| Crystal | Space group | Method | Remark | Highest zone-center phonon [cm-1] |
|---|---|---|---|---|
| Li8GeO6 | No. 148 | SevenNet-l3i5+D3(BJ) (machine-learned potential) | without LO-TO splitting | 654 |